a-SiO₂ (4.1 OH/nm²), reaction O-H* + MoO2Cl2 → O-MoO2Cl* + HCl at a full inhibitor layer of (diethylamino)trimethylsilane (bound by SiMe3(NEt2) + H* → SiC3H9* + C4H11N; 2.8 per nm²), 1.45 nm² supercell, gas pressure 10 Pa
functional: transition-state theory on optB88-vdW//r²SCAN+rVV10
remark: not checked against measurements; one patch of a glass that a learned potential made; the slab has a lower form; with estimated vibrations
log10 of the site-normalised net rate (s⁻¹) at 250 °C, parallel reactions not considered: -7.7
log10 of the site-normalised net rate (s⁻¹) at 400 °C, parallel reactions not considered: -6.3
log10 of the site-normalised net rate (s⁻¹) at 550 °C, parallel reactions not considered: -5.3